Relaxed structures from a DFT study of the gas-phase ligand exchange Ti(CH3)2Br2 + Al(CH3)3 → Ti(CH3)3Br + Al(CH3)2Br

They can include metastable forms and fragments. Learned potentials proposed many of the starting structures.

A free molecule (2 Br, 2 C, 6 H and 1 Ti atoms, singlet), relaxed in ωB97X-D3(BJ):
11
pbc="F F F"
Ti 0.326 -0.629 0.415
Br -0.429 -1.139 2.568
Br 2.018 -1.931 -0.538
C 0.919 1.306 0.391
H 0.096 1.942 0.757
H 1.191 1.589 -0.64
H 1.796 1.415 1.051
C -1.266 -0.635 -0.835
H -1.667 -1.661 -0.894
H -2.04 0.045 -0.44
H -0.943 -0.303 -1.835

A free molecule (1 Br, 3 C, 9 H and 1 Ti atoms, singlet), relaxed in ωB97X-D3(BJ):
14
pbc="F F F"
Ti 0.212 -0.55 0.006
Br 1.056 -2.754 0.02
C -0.161 0.123 -1.885
H 0.77 0.115 -2.478
H -0.905 -0.529 -2.376
H -0.555 1.154 -1.841
C -1.544 -0.384 1.033
H -1.9 0.66 0.993
H -2.305 -1.045 0.584
H -1.392 -0.676 2.087
C 1.504 0.788 0.849
H 1.702 0.508 1.898
H 1.062 1.799 0.819
H 2.456 0.791 0.291

The products' complex (1 Al, 2 Br, 5 C, 15 H and 1 Ti atoms, singlet), relaxed in ωB97X-D3(BJ):
24
pbc="F F F"
Ti 0.719 -0.882 -0.591
Br 1.299 1.248 0.931
Br -1.345 -1.007 0.98
C 2.688 -1.424 -0.385
H 2.967 -2.237 -1.072
H 2.855 -1.747 0.657
H 3.315 -0.538 -0.584
C 0.149 -2.774 -1.186
H -0.912 -2.778 -1.485
H 0.295 -3.5 -0.369
H 0.772 -3.07 -2.047
Al -1.053 1.366 1.488
C -1.262 1.619 3.401
H -0.644 0.908 3.974
H -2.311 1.476 3.713
H -0.966 2.637 3.705
C 0.482 0.057 -2.381
H 0.761 1.119 -2.294
H 1.12 -0.436 -3.134
H -0.574 -0.027 -2.691
C -1.949 2.344 0.064
H -1.653 1.976 -0.933
H -3.045 2.25 0.139
H -1.707 3.42 0.102

An intermediate (1 Al, 2 Br, 5 C, 15 H and 1 Ti atoms, singlet), relaxed in ωB97X-D3(BJ):
24
pbc="F F F"
Ti -0.361 -0.461 -1.224
Br -1.107 -2.256 0.625
Br 0.011 -1.935 -3.033
C 0.694 1.154 -1.959
H 1.055 1.856 -1.194
H -0.009 1.674 -2.634
H 1.54 0.782 -2.555
C -2.362 -0.107 -1.556
H -2.778 -1.014 -2.02
H -2.933 0.138 -0.65
H -2.423 0.725 -2.28
Al 0.316 -0.479 1.374
C 1.779 -0.852 0.043
H 1.822 -1.267 -0.977
H 2.489 -0.01 0.072
H 2.199 -1.674 0.654
C -0.742 1.112 0.768
H -1.627 1.071 1.428
H -1.112 1.52 -0.182
H -0.062 1.897 1.152
C 0.824 -0.47 3.245
H 1.273 -1.431 3.545
H 1.561 0.322 3.46
H -0.047 -0.295 3.898

An intermediate (1 Al, 2 Br, 5 C, 15 H and 1 Ti atoms, singlet), relaxed in ωB97X-D3(BJ):
24
pbc="F F F"
Ti -0.007 0.205 -1.193
Br -2.027 0.421 0.494
Br 2.122 -0.166 -2.163
C -0.244 2.237 -1.416
H -0.204 2.797 -0.472
H -1.231 2.386 -1.882
H 0.545 2.585 -2.103
C -1.149 -0.395 -2.778
H -0.947 -1.444 -3.045
H -2.217 -0.257 -2.553
H -0.857 0.248 -3.625
Al 0.033 -0.374 1.51
C 1.322 1.092 1.232
H 1.692 1.433 0.254
H 0.96 1.989 1.763
H 2.224 0.733 1.763
C 0.238 -1.824 0.073
H -0.389 -2.476 0.711
H -0.152 -2.052 -0.935
H 1.269 -2.207 0.102
C -0.21 -1.119 3.287
H 0.675 -1.697 3.604
H -0.363 -0.324 4.036
H -1.081 -1.793 3.336
